{"formula": "Al2 Ga1 N4 Sc1", "sg": "R3m, no. 160", "xc": "SOGGA", "stiffness matrix element C13 [GPa]": 92.78, "stiffness matrix element C33 [GPa]": 377.9, "stiffness matrix element C44 [GPa]": 17.51, "VRH Poisson's ratio": 0.367}
{"formula": "Cd1 P1 Pt5", "sg": "P4/mmm, no. 123", "xc": "DFT (r2SCAN)", "electron-phonon resistivity at 300 K [micro-ohm cm]": 15.5}
{"formula": "Ba2CdAs2", "sg": "Cmc21", "xc": "DFT (r2SCAN)", "maximum phonon frequency at Γ (simulation cell) [cm^-1]": 161.8}
{"formula": "Ba2 Mn1 O6 Ti1", "sg": "Fm-3m, no. 225", "case": "at the lattice parameters of Ba2ZrMnO6", "xc": "DFT (PBEsol)", "remark": "without LO-TO splitting", "highest phonon wavenumber at q = 0 (without LO–TO splitting) [cm^-1]": 630}